Computed values

- VFe₂Al (Fm-3m), +2% equibiaxial strain in (110): DFT (LDA) strain energy per atom 12.66 meV atom⁻¹, half-trace of the in-plane stress tensor (compression negative) 8.919 GPa
- HfI₄ (P2/c): HSEsol computed E_g 2.79 eV
- Y₅Si₃C (P6₃/mcm): DFT-PBE (remark: doubtful: the average over energy may be far from the value at the Fermi level itself, and can even change the other way) DOS near E_F (about ±0.4 eV) 0.569 states/eV per atom
- WMo2 (C2/m), -2% biaxial strain in the (001) plane: PET-OMAD-S (machine-learned potential) strain energy per atom 16.37 meV atom⁻¹, half-trace of the in-plane stress tensor (compression negative) -8.816 GPa